Calculated properties

When YScSi₂O₇ [C2] is calculated with PBEsol, the ΔH_mix relative to Sc₂Si₂O₇ (C2/m) and Y₂Si₂O₇ (C2/m) is -0.378 meV/atom.